DFT results

DFT (r2SCAN) predicts that BeCu2GeSe4 (#40) has a density of states within about 0.4 eV of the Fermi level of 0.345 states/eV per atom.
DFT (PBEsol) gives TiMoHfO9 (#99) (lattice fixed to that of TiMoIrO9) a density of states within about 0.4 eV of the Fermi level of 0.586 states/eV per atom, a spin polarisation near the Fermi level of -65.17 % and a largest spin moment on one atom of 0.680 μB.
DFT (r2SCAN) predicts that hexagonal Laves phase Mn2Co3Ge (P63/mmc) (-1.5% biaxial strain in the (11-20) plane, other dimensions held) has a density of states within about 0.4 eV of the Fermi level of 0.596 states/eV per atom, a spin polarisation near the Fermi level of -45.85 %, a largest spin moment on one atom of 3.830 μB, an energy relative to the unstrained cell of 6.431 meV/atom and a mean in-plane stress, positive in tension of -5.377 GPa.
hybrid DFT (HSE06) gives HfFe4Al8 (#139) (external pressure of 10 GPa) a density of states within about 0.4 eV of the Fermi level of 0.291 states/eV per atom, a spin polarisation near the Fermi level of -7.83 % and a largest spin moment on one atom of 2.220 μB.
DFT (PBEsol) predicts that ZrNbPd12Sb2 (#139) has a density of states within about 0.4 eV of the Fermi level of 0.494 states/eV per atom, a shear modulus (Hill average) of 68.37 GPa, a Young's modulus (Hill average) of 183.0 GPa, an elastic constant C11 of 248.0 GPa, an elastic constant C12 of 156.5 GPa and an elastic constant C13 of 156.3 GPa.
r²SCAN+SOC predicts that Mg6MnAs2 (#143) has a density of states within about 0.4 eV of the Fermi level of 0.448 states/eV per atom, a largest spin moment on one atom of 4.035 μB and a largest orbital moment on one atom, in size of 0.013 μB.
DFT (PBEsol) predicts that Ti2CuAl3 (#194) (shear strain of +1.2% between the [11-20] and [0001] directions) has a density of states within about 0.4 eV of the Fermi level of 0.819 states/eV per atom, a spin polarisation near the Fermi level of -6.11 %, a largest spin moment on one atom of 0.260 μB, an energy relative to the unstrained cell of 0.582 meV/atom and a shear stress of 1.051 GPa.
DFT (LDA) gives TaNb2ReS8 (#187) a density of states within about 0.4 eV of the Fermi level of 0.639 states/eV per atom.
r²SCAN+D3(BJ) predicts that Hf3Zr2TiCu6 (#35) has a density of states within about 0.4 eV of the Fermi level of 0.537 states/eV per atom.
DFT (r2SCAN) gives Sc2IrNi2Pt (#15) a density of states within about 0.4 eV of the Fermi level of 0.820 states/eV per atom.
hybrid DFT (HSE06) predicts that Ti2RhNi8 (#12) (lattice fixed to that of V2RhNi8) has a density of states within about 0.4 eV of the Fermi level of 0.568 states/eV per atom.
hybrid DFT (HSE06) predicts that Sc6AlGaO (#131) has a density of states within about 0.4 eV of the Fermi level of 0.808 states/eV per atom.
r²SCAN+SOC predicts that LuFeSi (#62) has a density of states within about 0.4 eV of the Fermi level of 0.923 states/eV per atom.
DFT (r2SCAN) predicts that Co6PtGe4 (#156) ((0001) in-plane biaxial strain of -1.5%) has a density of states within about 0.4 eV of the Fermi level of 0.628 states/eV per atom, a spin polarisation near the Fermi level of -39.17 % and a largest spin moment on one atom of 1.876 μB.
DFT (PBEsol) gives MgCu2O3 (Pmmn) (+0.5% uniaxial strain along [100]) (remark: doubtful: the average over energy may be far from the value at the Fermi level itself, and can even change the other way) a density of states within about 0.4 eV of the Fermi level of 0.358 states/eV per atom.
DFT (PBEsol) predicts that NbV2W9 (Immm) (+3.6% shear strain between [010] and [001]) has a density of states within about 0.4 eV of the Fermi level of 0.450 states/eV per atom, an energy relative to the unstrained cell of 7.334 meV/atom and a shear stress of 4.197 GPa.
vdW-DF-C09 gives Hf2NiCu3AlGa (#156) a density of states within about 0.4 eV of the Fermi level of 0.430 states/eV per atom.
DFT (PBEsol) gives Zr3GeP (P1) (Cm order with 38% unlike pairs) a density of states within about 0.4 eV of the Fermi level of 0.552 states/eV per atom and an energy relative to the Cmcm order of 105.0 meV/atom.
HSE06+D3(BJ) predicts that Pt3ZrTeSe7 (P3m1) (+3% uniaxial strain along [11-20], other dimensions held) has a density of states within about 0.4 eV of the Fermi level of 0.150 states/eV per atom.
r²SCAN+SOC gives Sn2VMo2S10 (#164) a density of states within about 0.4 eV of the Fermi level of 0.401 states/eV per atom, a largest spin moment on one atom of 1.383 μB and a largest orbital moment on one atom, in size of 0.025 μB.
WC predicts that HgScAu (#63) has a density of states within about 0.4 eV of the Fermi level of 0.552 states/eV per atom.
DFT (r2SCAN) gives Tl2BiO5 (#15) (uniaxial ε_[100] = -2.25%, ε⊥ = 0) a density of states within about 0.4 eV of the Fermi level of 0.188 states/eV per atom and a uniaxial stress, positive in tension of -3.566 GPa.
hybrid DFT (HSE06) predicts that Co6AlGaSi4 (P6/mmm) has a density of states within about 0.4 eV of the Fermi level of 0.208 states/eV per atom and a largest spin moment on one atom of 1.202 μB.
hybrid DFT (HSE06) gives CoRh6Ni (#139) a density of states within about 0.4 eV of the Fermi level of 0.743 states/eV per atom, a spin polarisation near the Fermi level of -27.41 % and a largest spin moment on one atom of 2.470 μB.